SevenNet-l3i5 (machine-learned potential) run on tetragonal CeYCu₄Si₂Ge₂ (P4mm), SL with (m, n) = (1, 1) finished: K_0 = 107 GPa
PET-MAD-S 1.6 (machine-learned potential) run on trigonal MoWB₄ (P3̄m1), SL with (m, n) = (4, 4) finished: K_0 = 262 GPa
r2SCAN run on zinc-blende gallium(III) antimonide finished: K_0 = 54 GPa; vs expt.: bulk modulus 56.5 GPa
PET-OMat-S (machine-learned potential) run on trigonal NiCuIn (P3m1) finished: K_0 = 95 GPa
SevenNet-0 (machine-learned potential) run on tetragonal Be₂Fe₂CoNiSi₂ (P4̄m2), SL with (m, n) = (1, 1) finished: K_0 = 195 GPa
MACE-MPA-0 (machine-learned potential) run on orthorhombic Ag₂CuIn (Pmm2) finished: K_0 = 78 GPa
PET-OMat-S (machine-learned potential) run on trigonal CoNi₂Cu (P3m1) finished: K_0 = 187 GPa
SevenNet-l3i5 (machine-learned potential) run on rock-salt HfN (Fm-3m) finished: K_0 = 260 GPa; vs expt.: bulk modulus 260 GPa
PET-OMAD-S (machine-learned potential) run on Au2CuPdIn3Sn (Pmm2), 1 + 1 superlattice finished: K_0 = 88 GPa
EAM (force field) run on trigonal CoNiPtCu₃ (P3m1), SL with (m, n) = (1, 1) finished: K_0 = 148 GPa
SevenNet-0 (machine-learned potential) run on Fe2CoPt3NiRh (Pm), 2 + 2 superlattice finished: K_0 = 190 GPa
PBE run on zinc-blende aluminium arsenide finished: K_0 = 67 GPa; vs expt.: bulk modulus 77 GPa (zincblende)